formula	space group	system	theory	density of states within about 0.4 eV of the Fermi level [states/eV per atom]
monoclinic Ti₃B₄	C2/m	sulfur incorporated on the boron sublattice (9-fold site), 1/20 substitution	HSE06	0.234